Simulation summary

At the DD-RSH-CAM with spin-orbit coupling level, Cd2Br3 in P-3m1, #164 shows a calculated VBM–CBM gap of 1.2 eV.
According to HSE06 hybrid DFT, BiScO4 in P2/c, #13 has a calculated VBM–CBM gap of 2.6 eV.
At the HSE06 hybrid DFT level, CsSiHSe in P21/m, #11 shows a calculated VBM–CBM gap of 1.4 eV.
In experiments on CsCl (Pm-3m), the band gap is 8.3 eV. According to DD-RSH-CAM with spin-orbit coupling, rocksalt CsCl in Fm-3m, #225 has a calculated VBM–CBM gap of 8.7 eV.
At the HSE06 hybrid DFT level, Li2BaCaH6 in Cm, #8 shows a calculated VBM–CBM gap of 3.1 eV.
At the r2SCAN meta-GGA level, Li2PdF6 in P-31m, #162 shows a calculated VBM–CBM gap of 2.3 eV.
At the DFT (PBE) level, LaAc3 in Pm-3m, #221 shows a calculated VBM–CBM gap of 0.0 eV.
According to r2SCAN+rVV10, LaGeBr in R-3m, #166 has a calculated VBM–CBM gap of 0.0 eV.